Computed values

## Si, substitutional germanium dopant neighboring an interstitial nitrogen atom, charge 0, spin 1/2, about Cs symmetry, nucleus: Si with 1 N at 1.76 Å, 2 Si at 2.33 Å and 1 Ge at 2.49 Å, 3.0 Å from the atom with the most spin
r2SCAN on HSE06 geometries results
Voronoi atomic spin population ρ: 0.016 electrons

## Si-H bond breaking by aqueous H2F3⁻ etchant on silicon (Si(SiH3)3-H cluster model), with 3 extra explicit water molecules and 1 M etchant, via an associative route
PBE0-D3(BJ)/SMD//B3LYP-D4 results
remark: this method missed its lab check
Gibbs free energy of the reactant complex relative to the separated reactants at 25 °C: 33.1 kJ mol⁻¹
ΔG(separated reactants → TS1) for Si-F formation with 3 H transfers at 25 °C: 81.5 kJ mol⁻¹
Gibbs free energy of the intermediate (adduct) relative to the separated reactants at 25 °C: 71.9 kJ mol⁻¹
Gibbs free energy of TS2 (Si–H bond cleavage with H transfer) relative to the separated reactants at 25 °C: 81.4 kJ mol⁻¹
G_rel of the product complex (25 °C, reference: infinitely separated reactants): -2.8 kJ mol⁻¹

## gaseous GeH2Br, name: bromogermyl radical
ωB97M-V without VV10//ωB97X-D3(BJ) results
dipole moment μ: 1.72 D

## amorphous Al2O3 with 7.2 OH per nm², carrying the product of O-H* + Mo(NtBu)2(NMe2)2 → O-Mo(NtBu)2(NMe2)* + HNMe2, reaction Mo(NtBu)2(NMe2)* + H2 → MoH(NtBu)2* + HNMe2, 2.22 nm² cell
r2SCAN+rVV10 results
remark: one patch of a glass that a learned potential made; the precursor's own reaction is doubtful; the slab has a lower form
partial charge of the reacting Al atom at the transition state from Bader analysis: 2.59 e
partial charge of the reacting Mo atom at the transition state from Bader analysis: 2.32 e
partial charge of the reacting N atom at the transition state from Bader analysis: -1.31 e

## Pca2_1 ZrO2 (001) slab in vacuum (2 cation layers), polar direction c, per 27 Å² cell the positive surface gains 1 F⁻ and the negative has 1 O exchanged for 1 F, face signs follow the as-cut polarization
PBEsol on r2SCAN+rVV10 geometries results
remark: not checked against measurements; the film left that phase as it relaxed, and what it became depends on the search; rough, as the bare film leaves this phase
formation energy per surface charge pair from the bare film and HF, with H2O as byproduct (negative values are favorable): -1.776 eV

## H2 bound to hydroxylated monoclinic HfO2(-111), areal OH densities: terminal 2.3/nm², bridging 2.3/nm², intact molecule, surface coverage 0.76 nm^-2
r2SCAN+rVV10 results
Bader charge on the adsorbate (net, positive for electron loss): 0.01 e
vacuum energy level shift on adsorption: -0.08 eV

## CH3CNC adsorbed on the Ru(0001) surface
RPBE//rev-vdW-DF2 results
remark: the same calculation in rev-vdW-DF2 missed its lab check
formation energy (gas-phase references: CH4, NH3, H2): 4.81 eV

## amorphous TiO2 with 4.1 OH per nm², reaction O-H* + MoO2Cl2 → O-MoO2Cl* + HCl at a full inhibitor layer of butanethiol (bound by BuSH + OH* → C4H9S* + H2O; 2.7 per nm²), 1.46 nm² cell
optB88-vdW//r2SCAN+rVV10 results
remark: not checked against measurements; one patch of a glass that a learned potential made; other bonds change too; the separated products may be too high
E(separated products) − E(separated reactants): -0.37 eV

## orthorhombic ZrSi2 in Cmcm, chlorine dopant on a silicon site, Si (4c), 1NN: Si, 2.60 Å
r²SCAN results
defect relaxation volume (216-site supercell): 9.3 Å^3
shortest defect–Si distance: 2.81 Å
Q_Bader(Cl), defect atom: -0.75 e

## gas-phase reaction Sb(vinyl)Cl2 → SbCl2 + vinyl
a collision-limit estimate on PBE0-D3(BJ) results
remark: not checked against measurements
log₁₀ of the upper-bound high-pressure-limit rate coefficient in s⁻¹ at 200 °C: -10.6
log₁₀ of the upper-bound high-pressure-limit rate coefficient in s⁻¹ at 300 °C: -5.5
log₁₀ of the upper-bound high-pressure-limit rate coefficient in s⁻¹ at 400 °C: -1.9

## gaseous SiMe3(CF3), name: trimethyl(trifluoromethyl)silane
ωB97X-D3(BJ) results
zero-point vibrational energy (ZPVE): 3.426 eV

## amorphous GaZnO_x (Ga/Zn = 5/1), O atom (bonded to 3 Ga at 1.84 to 1.96 Å), pristine structure from quench run 1
r2SCAN with semicore states results
remark: such values missed their lab check; a learned potential made the glass
oxygen-17 quadrupolar coupling C_Q: 5.66 MHz

## MoF6 on clean Mo(110), intact molecule, surface coverage 0.89 nm^-2
rev-vdW-DF2 results
remark: at best metastable, as a reacted form is lower in r2SCAN+rVV10
shortest F-Mo bond length between adsorbate and surface: 2.05 Å

## the aqueous cleavage of the Si-N bond of Si(NHSiH3)3-NH2 (a cluster model of silicon nitride) by OH⁻, 3 further explicit waters, etchant at 1 mol/L, associative path
LC-ωPBE-D3(BJ)/SMD//B3LYP-D4 results
remark: this method missed its lab check; ωB97M-V's Si-N barriers are far below those from measured etch rates
ΔG‡ at 25 °C (maximum rise in G from the reactants or any prior minimum): 60.0 kJ mol⁻¹
per-bond log10 TST rate (rate in s⁻¹) for 1 M etchant at T = 25 °C: 2.3

## bare NiAl(110), Cl atom (bonded to Al and Ni of the surface) of reacted SiMe2Cl2 (split into C2H6ClSi (on Al and Ni) and Cl (on Al and Ni)), coverage 1.08 per nm²
PBEsol ΔSCF on r2SCAN+rVV10 geometries results
remark: its lab check passed, but had no case like this; other products may be lower
binding energy E_b of the chlorine 2p3/2 level with respect to the Fermi energy after calibration to one experimental line: 198.62 eV

## gas-phase dissociation SiEt(NMe2)3⁺ → SiEt(NMe2)2⁺ + NMe2
ωB97M-V//ωB97X-D3(BJ) results
remark: not checked against measurements
dissociation energy D_0: 1.98 eV

## chlorine-terminated Si(001)-2×1 surface, in-plane strain −3.0% (positive = tensile), reaction C (second layer) + Si (top layer) → C (top layer) + Si (second layer) (direct exchange between the top two layers; the two bonded atoms swap places directly, with no adatom or vacancy to help), lateral cell area of 2.22 nm²
transition-state theory on r2SCAN+rVV10 results
remark: not checked against measurements
log10(k/s⁻¹) at 400 °C: -14.1
log10(k/s⁻¹) at 600 °C: -7.7
log10(k/s⁻¹) at 800 °C: -3.7
log10(k/s⁻¹) at 1000 °C: -1.0

## diffusion of the Si self-interstitial along the coincidence interface of tetragonal WSi2(110) with Ti-terminated TiN(111), 4:9 lattice match, 0.2° rotation, strains of 1.2% and 0.4% in TiN
r²SCAN results
remark: this method missed its lab check; an idealized interface
migration barrier along [-111]: 0.92 eV
migration energy in the plane, orthogonal to [-111]: 0.92 eV
lowest-direction migration energy relative to bulk: 0.47 eV
migration barrier in the easiest direction minus the bulk's, plus the segregation energy: -2.63 eV

## bare W(110) surface, surface W atom (bonded to 10 W, and to B of the adsorbate; level with the adsorbate-free surface's top heavy atom; one of 3 alike) beside reacted BCl3 (split into BCl (on W) and 2 × Cl (on W)), areal coverage of 0.88 per square nanometer
PBEsol ΔSCF on r2SCAN+rVV10 geometries results
remark: its lab check passed, but had no case like this; other products may be lower
binding energy E_b of the tungsten 4f7/2 level with respect to the Fermi energy after calibration to one experimental line: 31.05 eV
W 4f7/2 binding energy shift relative to the substrate peak: -0.34 eV

## Ba-substituted polar orthorhombic HfO2 with Ba on 3.12% of cation sites and 1.56% of the O sites vacant to compensate it, (001)-oriented film at -3% epitaxial strain, biaxial, one Hf31BaO63 special quasirandom structure, uniform switching through the Pbcm phase, oxygen ions passing through the cation planes
r2SCAN+rVV10 results
average relative displacement of anions and cations on polarization reversal: 0.647 Å
effective anion charge averaged over the switching path: -1.97 e

## hydroxylated (101) face of α-cristobalite SiO2 with 4.9 OH nm⁻² present as single silanols, band of the O-H stretch of OH bonded to Hf and Si (one mode per cell) at the reacting site after the step Hf-O-H* + SiH3(NiPr2) → Hf-O-SiH3* + HNiPr2 (earlier: HfCl4 binds at O-H and loses Cl as HCl, then H2O replaces the grafted group's Cl with OH, releasing HCl (three times)), A_cell = 1.6 nm²
GGA-PBEsol results
remark: not checked against measurements; the product may have lower forms; rough, from few k-points
sum of the two in-plane components of the infrared intensity per cell: 160 km/mol

## metathesis reaction In(CH3)3 + Si2H6 → InH(CH3)2 + CH3SiH2SiH3 in the gas phase
transition-state theory with Eckart tunneling on ωB97M-V//ωB97X-D3(BJ) results
remark: not checked against measurements
log10 P_rxn (per collision, T = 100 °C, high-pressure limit): -22.7
log10 P_rxn (per collision, T = 200 °C, high-pressure limit): -19.2
log10 P_rxn (per collision, T = 300 °C, high-pressure limit): -16.8
log10 P_rxn (per collision, T = 400 °C, high-pressure limit): -15.1

## pseudomorphic Rh on monolayer h-BN, 3 ML film
r2SCAN+rVV10 results
work function Φ: 5.35 eV
shortest bond from the contact layer to a substrate N atom: 3.22 Å
net Bader charge per atom of the first layer: -0.03 e
layer-resolved Hirshfeld spin moment per atom of the top layer, absolute value: 0.44 μ_B
ε_d − E_F (top layer): -2.33 eV

## cubic Pd3LaS4 in Pm-3n, at the r2SCAN equilibrium geometry
LAK + Boltzmann transport with a constant mean free path results
remark: the same calculation in r2SCAN missed its lab check; the mean Hall coefficient's sign depends on the scattering that is assumed
normal Hall coefficient at 295 K (low field, negative for n-type conduction): 2.76 ×10⁻¹⁰ m³/C

## HfSiO4 in I41/amd, vacancy of Hf, net spin 2 μB at charge +2 and 1 μB at charge +1, in a metastable form at charge +1
HISS results
remark: this method missed its lab check
E(+1/+2) - E_VBM: 1.38 eV
E_CBM - E(+1/+2): 6.83 eV

## the gas-phase dissociative electron attachment e⁻ + MoCl4I → MoCl4 + I⁻
CCSD(T)//ωB97X-D3(BJ) results
remark: not checked against measurements; some of this molecule's thresholds have a large triples correction
thermochemical reaction threshold ΔE(0 K): -2.30 eV

## gaseous FeCl(CO)2, name: dicarbonylchloroiron
ωB97X-D3(BJ) results
remark: a ground state's spin is unsure
Hirshfeld atomic charge of Fe: 0.21 e
Hirshfeld atomic charge of Cl: -0.32 e
Hirshfeld charge q(CO) of each carbonyl ligand: 0.06 e
Hirshfeld ρ_s(Fe): 2.91
Hirshfeld ρ_s(Cl): 0.12
ρ_spin per CO ligand (Hirshfeld): -0.02

## AlH(CH3)_ads → Al(CH3)_ads + H_ads on aluminum-terminated Al3Ti(110)
harmonic transition-state theory on RPBE//rev-vdW-DF2 results
log10 k_fwd (s⁻¹) at 200 °C: 9.9
log10 k_fwd (s⁻¹) at 300 °C: 10.5
log10 k_fwd (s⁻¹) at 400 °C: 11.0
log10 of the reverse rate coefficient in s⁻¹ per surface site at 300 °C, for unit coverages of the reacting species: 10.9

## clean MgO(100) surface, C atom (bonded to H, N and 2 C; one of 2 alike) of intact adsorbed SiH3(NiPr2), areal coverage of 0.71 per square nanometer
r2SCAN+rVV10 results
length of the C–H bond: 1.09 Å
length of the C–N bond: 1.48 Å
bond length d(C-C): 1.53 Å
height z (z = 0 at the top heavy atom of the adsorbate-free surface): 3.2 Å

## amorphous InGaO_x (In/Ga = 1/1), O atom (bonded to 3 In and 1 Ga at 1.86 to 2.59 Å), pristine structure from quench run 2
HSE06 on r2SCAN geometries results
remark: such values missed their lab check; a learned potential made the glass
oxygen-17 quadrupolar coupling C_Q: 3.37 MHz

## AlFI2* dissociation to AlI2* + F* on the (110) face of the γ phase of TiAl, Al-terminated
harmonic transition-state theory on r2SCAN+rVV10//rev-vdW-DF2 results
remark: the same calculation in rev-vdW-DF2 missed its lab check on barriers; the slab's lower magnetic state isn't used
log10 k_fwd (s⁻¹) at 200 °C: 6.3
log10 k_fwd (s⁻¹) at 300 °C: 7.5
log10 k_fwd (s⁻¹) at 400 °C: 8.3
log10 of the reverse rate coefficient in s⁻¹ per surface site at 300 °C, for unit coverages of the reacting species: 10.7
log10 of the reactive sticking coefficient at 300 °C: 0.0

## gas-phase dissociative electron attachment e⁻ + TiCl3(NHtBu) → TiCl3⁻ + NHtBu
PBE0-D3(BJ)//ωB97X-D3(BJ) results
remark: not checked against measurements
thermochemical reaction threshold ΔE(0 K): 1.21 eV